DFT results

* monoclinic ordered KInS1.5Te0.5 (C2), +2% biaxial strain in the (010) plane, other dimensions held: PBEsol strain energy per atom 3.751 meV atom⁻¹, average in-plane stress (tensile positive) 0.967 GPa
* rhombohedral CsLaSTe (R3m), -3.6% biaxial strain in the (0001) plane: N12 strain energy per atom 20.09 meV atom⁻¹, average in-plane stress (tensile positive) -2.387 GPa
* rhombohedral LaH2Br (R-3m), +2.25% shear strain between [11-20] and [0001]: PET-OMat-S+D3(BJ) (machine-learned potential) strain energy per atom 0.314 meV atom⁻¹, τ_shear 0.236 GPa
* triclinic ordered LiIn0.5Al0.5Se0.75S1.25 (P1), +1% biaxial strain in the (100) plane, other dimensions held: PET-OMAD-S (machine-learned potential) strain energy per atom 1.283 meV atom⁻¹, average in-plane stress (tensile positive) 0.906 GPa